Calculated properties

* monoclinic Ni₄Si₃B (Pm, #6), (010)-oriented surface, NM calculation: r²SCAN surface energy per unit area 1.8 J m⁻²
* monoclinic AgCoF₅ (C2/c, #15): r2SCAN+U bulk elastic modulus 35 GPa